First-principles data

DFT (LDA) gives the (100) surface of monoclinic Fe₅Pd₇ [C2/m, No. 12] (t_film = 6.6 Å) a magnetic moment of 1.46 μB per atom.

PBEsol+SOC gives the (110) surface of Fe3Pd5 [P4/mmm] (3.8 Å film) a magnetic moment of 1.41 μB per atom.

HSE03 gives the (100) surface of Mn2Zr2CGe2 [I4/mmm] (9.5 Å film) a magnetic moment of 1.05 μB per atom.

HISS gives the (100) surface of tetragonal RbNa₂NiO₂ [I4/mmm, No. 139] (t_film = 4.6 Å) a magnetic moment of 0.17 μB per atom.

DFT-r2SCAN predicts that the (110) surface of tetragonal VPdAu [I4mm, No. 107] (t_film = 13.6 Å) has a magnetic moment of 0.76 μB per atom.

DFT-r2SCAN predicts that a two-dimensional (2D) nanosheet of monoclinic NiC₄N₂H₈O₄ [C2/m, No. 12] (1 ML) has a magnetic moment of 0.11 μB per atom.

HSEsol gives B1 iron(II) oxide a magnetic moment of 2.00 μB per atom.

DFT (LDA) predicts that tetragonal U₂RuC₂ [I4/mmm, No. 139] has a magnetic moment of 0.00 μB per atom.

DFT-HSE06 predicts that triclinic MgCdCoAs₂O₈ [P1, No. 1] has a magnetic moment of 0.23 μB per atom.

DFT (LDA) predicts that the (10-10) surface of CoPtCu4 [P-3m1] (9.0 Å film) has a magnetic moment of 0.26 μB per atom.

DFT-r2SCAN gives the (100) surface of tetragonal UBi₂ (uranium dibismuthide) [P4/nmm, No. 129] (t_film = 4.4 Å) (remark: not the ground state; doubtful: the cell isn't fully relaxed) a magnetic moment of 0.74 μB per atom.

rVV10 predicts that a sheet of MnTa2F12 [P-1] (2 layers) has a magnetic moment of 0.33 μB per atom.